DFT results

CdSb$_2$O$_4$ (Pbcn)
functional: r2SCAN+D4
heat of formation: -1.39 eV/atom

KLuSnO4 (Pnma)
functional: DFT-HSE06
calculated minimum direct band gap: 3.67 eV

uranium vanadium oxide (U$_2$V$_2$O$_{11}$) (C2/m)
functional: r2SCAN+rVV10
ρ$_{calc}$: 6.62 g/cc
decomposition energy ΔE$_d$ (compound minus competing phases): 80 meV per atom
crystal binding energy relative to isolated atoms: 6.37 eV/atom
measured: U2V2O11 (monoclinic): density 5.6 g/cm³ (experimental density)

ThTeF2 (P4/nmm)
functional: DFT-HSE06
calculated VBM–CBM gap: 2.60 eV

MgZn2CdSe4 on GaInPSb at +0% strain, cation first
functional: PBE
remark: positive if it keeps its carrier in the second material
VBM offset: 1.43 eV
conduction band offset (CBO): -0.0203 eV

copper fluoride (CuF) (P3$_1$21)
functional: DFT-r2SCAN
ρ$_{calc}$: 5.64 g/cc
crystal binding energy relative to isolated atoms: 3.52 eV/atom

neptunium iridium silicide (NpIr$_2$Si$_2$) (I4/mmm), point defect H$_\text{i}$
functional: DFT-r2SCAN
binding energy for single-H insertion: -0.49 eV
change in cell volume induced by one extra hydrogen atom: 2.7 Å^3
ΔM$_{tot}$ of the cell on adding one H atom: 0.09 μB

praseodymium cadmium phosphide (PrCd$_3$P$_3$) (P6$_3$/mmc)
functional: DFT-r2SCAN
remark: 4f moments left out
magnetic moment: 0.00 μB per atom